Task: estimate the rev-vdW-DF2 result for SiH3Cl adsorbed on the mixed cobalt/silicon-terminated (100) face of CoSi already covered with 3.4 CH2CHCH2 species per square nanometer (lateral cell area: 1.17 nm²) (remark: the layer rearranges into a higher form than its reference, and a lower one may exist; it may split as it lands).
Answer: minimum bond length from adsorbed-species silicon to surface cobalt 2.24 Å, shortest silicon-silicon bond from adsorbate to surface 2.73 Å, minimum bond length from adsorbed-species hydrogen to surface cobalt 1.53 Å, minimum bond length from adsorbed-species chlorine to surface cobalt 2.38 Å, longest Si-H bond length in the adsorbate 1.79 Å and adsorbate Si–Cl bond length 2.35 Å

Q: What does HSE06 on r²SCAN+rVV10 geometries give for monoclinic (P21/c) Hf0.5Zr0.5O2 with Y on 12.5% of the cation sites and Mo on 6.25% of the cation sites (stress-free, one quasi-random Hf13Zr13Y4Mo2O64 cell) (remark: not checked against measurements)?
A: The computed band-gap energy (counting any defect levels) is 3.01 eV.

Task: estimate the TASK on r²SCAN geometries result for crystalline AlSb (F-43m) containing 6.25 Mg_Al impurities per hundred Al sites (1.1×10²¹ cm⁻³) (regular array of uncharged dopant atoms, r2SCAN+rVV10-optimized cell of the undoped host, spin-orbit effects omitted) (remark: not checked against measurements).
Answer: Ω_cell × rms hole–dopant matrix element Mkk′ for k and k′ 0.72 Å⁻¹ apart at 0.22 eV from the band edge 83 eV Å³

Task: estimate the DFT (r2SCAN) result for a Zn atom (with a share of the trapped electrons; neighbours O at 1.91, 2.00 and 2.35 Å; nearest metal Zn at 2.31 Å; 2.58 Å from the defect) at interstitial H (charge -1; as a hydroxyl; nearest metals Ga at 2.5 Å, Zn at 2.5 Å, Zn at 2.5 Å, Zn at 2.6 Å and Ga at 2.7 Å) in non-crystalline Ga-Zn oxide of metal composition Ga:Zn = 2:1 (remark: such values missed their lab check; a learned potential made the glass; metals trap two of the electrons; includes a lasting rearrangement of the glass).
Answer: QCC C_Q for Zn-67 31.7 MHz and η (EFG) 0.74